We ran DFT-r2SCAN on near-interface V_O, monoclinic HfO₂(001) on amorphous SiO₂ (6.2 Å from interface 2 in a-SiO₂, coordinated by 2 Si) (remark: one site in one model; includes a wider rearrangement of the stack; not converged with the cell's size; the same calculation in HSE06 missed its lab check) and found that its transition level above valence band of monoclinic HfO2 (+2/0) is 1.93 eV.